First-principles data

Q: What does r2SCAN give for tetragonal LaTi2Ir2 in I4/mmm?
A: The CIELAB lightness L* is 76, the redness (a*) is 1, the CIELAB b* (+ yellow, − blue) is 10 and the C* value in CIELAB color space is 10.